Compound & Symmetry & Functional & Energy of formation [eV per atom] \\
\hline
Cs$_{2}$LaBiSe$_{4}$ & P2/m & DFT-r2SCAN & -1.50 \\
KCl$_{2}$ & C2/m & BEEF-vdW & -1.47 \\
MgZn3Te4 & Pm & DFT-PBEsol & -0.49 \\
TiTaAl$_{2}$ & P2/m & DFT-PBEsol & -0.13 \\